When RbReO4 in I41/a is calculated with r2SCAN+rVV10, the net magnetic moment is 0.0 μB per atom. We ran r2SCAN+rVV10 on MgBe2P2 in P-3m1 and found that its net magnetic moment is 0.0 μB per atom.